r²SCAN predicts that MgPd5Zn2 intermetallic in I4/mmm, #139 has an intraband plasma frequency Ωp of 4.1 eV, an RMS Fermi speed of 0.73 ×10⁶ m/s, a ħω_ln of 13 meV, a coupling-weighted RMS phonon energy of 17 meV, an Eliashberg function moment 2∫ω α²F(ω) dω of 29 meV² and a median phonon energy weighted by α²F(ω)/ω of 14 meV.
r²SCAN predicts that YPdZn intermetallic in P-62m, #189 has an intraband plasma frequency Ωp of 3.8 eV, an RMS Fermi speed of 0.38 ×10⁶ m/s, a ħω_ln of 10 meV, a coupling-weighted RMS phonon energy of 13 meV, an Eliashberg function moment 2∫ω α²F(ω) dω of 110 meV² and a median phonon energy weighted by α²F(ω)/ω of 12 meV.
r²SCAN gives Mg4RuIrGe2 in P-6m2 an intraband plasma frequency Ωp of 5.1 eV, an RMS Fermi speed of 0.56 ×10⁶ m/s, an electronic density of states N(EF) for both spin directions of 0.55 per eV per atom, an Eliashberg coupling constant λ of 0.58, an electron-phonon coupling parameter for transport of 0.73 and an energy below which phonons contribute 50% of the transport coupling constant λtr of 10 meV.
r²SCAN gives the magnesium rhodium phosphide MgRh6P4 in P-6m2, #187 an intraband plasma frequency Ωp of 2.6 eV, an RMS Fermi speed of 0.31 ×10⁶ m/s, an electronic density of states N(EF) for both spin directions of 0.35 per eV per atom, an Eliashberg coupling constant λ of 0.51, an electron-phonon coupling parameter for transport of 0.56 and an energy below which phonons contribute 50% of the transport coupling constant λtr of 14 meV.
r²SCAN gives Nb3Ga2 in P4/mbm an intraband plasma frequency Ωp of 3.7 eV, an RMS Fermi speed of 0.49 ×10⁶ m/s, an electronic density of states N(EF) for both spin directions of 0.37 per eV per atom, an Eliashberg coupling constant λ of 0.22, an electron-phonon coupling parameter for transport of 0.23 and an energy below which phonons contribute 50% of the transport coupling constant λtr of 19 meV.
PBEsol+SOC gives the zirconium iridium silicide ZrIrSi in Pnma, #62 an ωp (E ∥ a) of 2.2 eV, a Drude plasma frequency along b of 2.7 eV and an ωp (E ∥ c) of 3.1 eV.
r²SCAN gives Ni2Zn3Ge in Fd-3m an intraband plasma frequency Ωp of 4.8 eV, an RMS Fermi speed of 0.62 ×10⁶ m/s, an electronic density of states N(EF) for both spin directions of 0.31 per eV per atom, an Eliashberg coupling constant λ of 0.33, an electron-phonon coupling parameter for transport of 0.34 and an energy below which phonons contribute 50% of the transport coupling constant λtr of 15 meV.
r²SCAN predicts that TbNiAl2 intermetallic in Cmcm, #63 has an intraband plasma frequency Ωp of 3.9 eV, an RMS Fermi speed of 0.51 ×10⁶ m/s, an electronic density of states N(EF) for both spin directions of 0.40 per eV per atom, an Eliashberg coupling constant λ of 0.27, an electron-phonon coupling parameter for transport of 0.30 and an energy below which phonons contribute 50% of the transport coupling constant λtr of 18 meV.
PBEsol+SOC predicts that LaHf2Ir2 intermetallic in I4/mmm, #139 has an ωp (E ∥ a) of 3.7 eV and an ωp (E ∥ c) of 2.9 eV.
PBEsol+SOC predicts that Pd5Au2In in I4/mmm has an intraband plasma frequency Ωp of 3.8 eV, an RMS Fermi speed of 0.41 ×10⁶ m/s, an electronic density of states N(EF) for both spin directions of 0.50 per eV per atom, an Eliashberg coupling constant λ of 0.14, an electron-phonon coupling parameter for transport of 0.12 and an energy below which phonons contribute 50% of the transport coupling constant λtr of 13 meV.
PBEsol predicts that PtMn3N antiperovskite has a plasma frequency per spin channel of 1.8 eV, a density of states at the Fermi level per spin of 0.59 per eV per atom, an electron–phonon coupling constant λ for each spin channel of 0.81 and a λtr (each spin) of 0.81.
r²SCAN predicts that the titanium telluride TiTe4 in P4/mcc, #124 has an ωp (E ∥ a) of 1.9 eV and an ωp (E ∥ c) of 2.0 eV.
PBEsol+SOC predicts that D022 Pd3Ta in I4/mmm, #139 has an ωp (E ∥ a) of 4.6 eV and an ωp (E ∥ c) of 3.9 eV.
r²SCAN gives the zirconium carbide Zr3C in R-3m, #166 an intraband plasma frequency Ωp of 3.5 eV, an RMS Fermi speed of 0.33 ×10⁶ m/s, an electronic density of states N(EF) for both spin directions of 0.79 per eV per atom, an Eliashberg coupling constant λ of 0.67, an electron-phonon coupling parameter for transport of 0.68 and an energy below which phonons contribute 50% of the transport coupling constant λtr of 12 meV.
PBEsol+SOC gives SrGaSn intermetallic in P63/mmc, #194 an intraband plasma frequency Ωp of 2.0 eV, an RMS Fermi speed of 0.49 ×10⁶ m/s, an electronic density of states N(EF) for both spin directions of 0.18 per eV per atom, an Eliashberg coupling constant λ of 0.19, an electron-phonon coupling parameter for transport of 0.20 and an energy below which phonons contribute 50% of the transport coupling constant λtr of 12 meV.
r²SCAN gives HfB12 in Fm-3m an intraband plasma frequency Ωp of 6.7 eV, an RMS Fermi speed of 1.21 ×10⁶ m/s, a ħω_ln of 11 meV, a coupling-weighted RMS phonon energy of 36 meV, an Eliashberg function moment 2∫ω α²F(ω) dω of 1300 meV² and a median phonon energy weighted by α²F(ω)/ω of 7.0 meV.